We ran HSE06+rVV10 on r²SCAN+rVV10 geometries on one Ta atom on free-standing monolayer 1H-MoS2 with a 21.8° tilt boundary of pentagons and heptagons, with S-S bonds (where it lands, in a periodic sheet of 120 atoms) (remark: the cell has a second, opposite boundary) and found that its highest filled level relative to the vacuum (on the atom's side) is -5.82 eV and its lowest empty level relative to the vacuum (on the atom's side) is -5.41 eV.

When one bismuth atom on an unsupported GaS monolayer with one sulfur vacancy on the upper side (where it lands from above, in a periodic sheet of 63 atoms) is calculated with r²SCAN+rVV10, the highest filled level relative to the vacuum (on the atom's side) is -5.90 eV and the lowest empty level relative to the vacuum (on the atom's side) is -5.30 eV.

We ran r²SCAN+rVV10 on one Nb atom on defect-free freestanding single-layer GaS (where it lands, in a periodic sheet of 64 atoms) and found that its highest filled level relative to the vacuum (on the atom's side) is -3.93 eV and its lowest empty level relative to the vacuum (on the atom's side) is -3.39 eV.

We ran r²SCAN+rVV10 on single Sb atom on freestanding pristine monolayer HfS<sub>2</sub> in the 1T phase (where it lands, in a periodic sheet of 48 atoms) and found that its highest filled level relative to the vacuum (on the atom's side) is -5.65 eV and its lowest empty level relative to the vacuum (on the atom's side) is -4.80 eV.